Computed values

compound	system	functional	density of states N(E) averaged over approximately EF ± 0.2 eV [states/eV per atom]
rock-salt scandium phosphide (0 0 1)	15.9 Å film	GGA-PBE	0.118